Pnma Cr₃C(010)/R3̄m strontium cyanamide (112̄0) stack by r2SCAN+rVV10 with HSE06 band edges (remark: this method failed a lab check: a barrier's change between two metals on one substrate) → n-type SBH 1.35 eV, p-type SBH 3.06 eV
P1̄ Nb₂Se₉(001) deposited on F4̄3m titanium cobalt antimonide (100) by r2SCAN+rVV10 with HSE06 band edges → valence band step from TiCoSb to Nb₂Se₉ -0.22 eV, conduction band step from TiCoSb to Nb₂Se₉ -0.13 eV
F4̄3m LiAlGe(110) deposited on P4₂/mnm magnesium fluoride (110) by r2SCAN+rVV10 with HSE06 band edges → valence band step from MgF₂ to LiAlGe 7.34 eV, conduction band step from MgF₂ to LiAlGe -1.97 eV
ScNi contact to gallium nitride (0001) by r2SCAN meta-GGA → γ_int -0.02 J m-2
Pnma SRO(100) deposited on Cmce phosphorus(010) by r2SCAN+rVV10 (remark: this method failed a lab check: work of separation) → interfacial work of separation 1.45 J m-2
nickel(111)/Ti-terminated tetragonal perovskite-type lead titanate (100) interface by r2SCAN+rVV10 → equilibrium interfacial distance d_0 1.99 Å
I-42d CdSnP2(110) on F-43m InP(110) by r2SCAN+rVV10 with HSE06 band edges (remark: not checked against measurements) → valence band step from InP to CdSnP₂ 0.04 eV, conduction band step from InP to CdSnP₂ -0.14 eV
film of largely disordered Hf₃Ni on a-Al₂O₃, interfacial oxygen 7 nm⁻² by r2SCAN meta-GGA (remark: a learned potential made the glass) → separated-electrode WF 3.733 eV
VAu₂ contact to AlGaN₂(0001) by r2SCAN with HSE06 band edges (remark: this method failed its lab check) → n-type SBH 1.72 eV, p-type SBH 2.46 eV
Pnma neodymium scandate (100) deposited on R3m barium titanate (112̄0) by r2SCAN+rVV10 with HSE06 band edges (remark: 4f levels left out) → valence band step from BaTiO₃ to NdScO₃ -0.02 eV, conduction band step from BaTiO₃ to NdScO₃ 2.44 eV
I4/m Nb₅Te₄(100)/C2/c lutetium niobate (010) stack by r2SCAN+rVV10 with HSE06 band edges (remark: this method failed a lab check: a barrier's change between two metals on one substrate) → n-type SBH 0.81 eV, p-type SBH 4.39 eV
a-Sr₀.₈Al₀.₂O₁.₁/gallium nitride interface by r2SCAN with hybrid band edges (remark: a learned potential made the glass) → valence band offset (hole barrier) 0.342 eV
Pd5B2 on AlGaN2(000-1) by r2SCAN with HSE06 band edges (remark: this method failed its lab check) → n-type SBH 2.35 eV, p-type SBH 1.83 eV
1L arsenene contacted by titanium ditelluride by r2SCAN+rVV10 with HSE06 band edges (remark: this method failed a lab check: a barrier's change between two contacts, against spectra) → n-type SBH 1.288 eV, p-type SBH 0.816 eV
gold(111)/MnP-type platinum silicide (011) interface by r2SCAN+rVV10 → interfacial work of separation 2.28 J m-2, work of adhesion (limited to the metal's work of cohesion) 2.28 J m-2, Young–Dupré contact angle 30 deg, equilibrium interfacial distance d_0 1.84 Å
iridium contact to gallium arsenide (110) by r2SCAN with HSE06 band edges (remark: this method failed a lab check: a barrier's change between two contacts on one III–V crystal; this method failed a lab check: a barrier's change between two nitrides or other such compounds on Si or Ge) → n-type SBH 0.47 eV, p-type SBH 0.75 eV [experiment: Ir on GaAs: Schottky barrier for electrons 0.91 eV (300 K, n-type, highest reported value)]
Fm-3m Ir(111) on I4/mcm TiSb2(112) by r2SCAN+rVV10 → interfacial work of separation 3.38 J m-2, shortest interfacial contact distance 2.59 Å, junction contact potential 1.09 eV
P42/mnm SnO2(100) on Cmc21 Si2N2O(110) by r2SCAN+rVV10 → interfacial work of separation 2.02 J m-2, shortest interfacial contact distance 1.66 Å, interface dipole barrier 0.50 eV
interfacial Sb on Si lattice sites at the Al(001)/Si(001) contact, impurity sheet density 1.69×10¹⁴ cm⁻² by r2SCAN meta-GGA (remark: the contact is strongly strained; a lone dopant may differ; an idealized interface; this method failed its lab check) → energy of the substitutional solute deep inside the Si region, relative to the primary interface site 1.27 eV, energy at the substitutional site in the sixth Si atomic layer relative to the main interface site 1.03 eV, energy at the substitutional site in the third Si atomic layer relative to the main interface site 0.65 eV, relative energy (Si site in the 2nd Si atomic layer vs. main interface site) 0.47 eV, relative energy E_rel on a lattice site in the 1st atomic plane of Si (main interface site taken as zero) 0.00 eV, relative energy E_rel on a lattice site in the 1st atomic plane of Al (main interface site taken as zero) 0.14 eV
amorphous Zr0.7Ti0.3O1.45N0.36 on 4H-SiC by r2SCAN meta-GGA (remark: a learned potential made the glass) → density of the insulating layer 4.899 g/cm3, insulator's high-frequency relative permittivity ε_∞ 5.354
Pm3̄m ZrRu(110) deposited on I4mm BST50(100) [perovskite (110)] by r2SCAN+rVV10 (remark: this method failed a lab check: work of separation) → interfacial work of separation 2.27 J m-2
Fd3̄m ZrMo₂(110) deposited on C2/m alumina(100) by r2SCAN+rVV10 (remark: this method failed a lab check: work of separation) → interfacial work of separation 1.08 J m-2
Pa3̄ magnesium ditelluride (110) deposited on Ibam Ba₂ZnAs₂(010) by r2SCAN+rVV10 with HSE06 band edges → valence band step from Ba₂ZnAs₂ to MgTe₂ -0.52 eV, conduction band step from Ba₂ZnAs₂ to MgTe₂ 0.11 eV
calcium zirconate–potassium niobate heterointerface (substrate: CaZrO₃(001)) by a dielectric-dependent hybrid with spin–orbit coupling → valence band step from KNbO₃ to CaZrO₃ -0.548 eV, calculated bandgap of CaZrO₃ 6.155 eV, calculated bandgap of KNbO₃ 2.868 eV
Pm-3m VRh3(100) on Pnnm FeAs2(101) by r2SCAN+rVV10 (remark: this method failed a lab check: work of separation) → interfacial work of separation 4.16 J m-2
VIr₃ contact to indium arsenide (001) by r2SCAN meta-GGA → γ_int 1.11 J m-2
Im-3m Nb(110) on P4/nmm PrOBr(001) by r2SCAN+rVV10 with HSE06 band edges (remark: this method failed a lab check: a barrier's change between two metals on one substrate; 4f levels left out) → n-type SBH 1.39 eV, p-type SBH 3.99 eV
C2/m niobium diarsenide (001) deposited on C2/m Ta₂Te₃(201̄) by r2SCAN+rVV10 → interfacial work of separation 0.99 J m-2, shortest interfacial contact distance 2.63 Å, junction contact potential -0.83 eV
Cmcm tin selenide (111) deposited on Pca2₁ hafnium oxide (110) by r2SCAN+rVV10 → interfacial work of separation 1.38 J m-2, shortest interfacial contact distance 2.14 Å, interface dipole barrier 1.16 eV
F4̄3m gallium nitride (110) deposited on P6₃/mmc molybdenum ditelluride (0001) by r2SCAN+rVV10 with HSE06 band edges → valence band step from MoTe₂ to GaN -0.85 eV, conduction band step from MoTe₂ to GaN 0.94 eV
Ge/Si0.0625Ge0.8125Sn0.125 on Ge(001) by HSE06 with spin–orbit coupling → conduction band step from Ge to Si₀.₀₆₂₅Ge₀.₈₁₂₅Sn₀.₁₂₅ -0.037 eV, valence band step from Si₀.₀₆₂₅Ge₀.₈₁₂₅Sn₀.₁₂₅ to Ge -0.193 eV, calculated bandgap of Ge 0.716 eV, calculated bandgap of Si₀.₀₆₂₅Ge₀.₈₁₂₅Sn₀.₁₂₅ 0.486 eV
P6₃/mmc AuSn(101̄1) deposited on Pm3̄m rubidium calcium fluoride (100) by r2SCAN+rVV10 → shortest interfacial contact distance 2.35 Å, interface dipole barrier 1.31 eV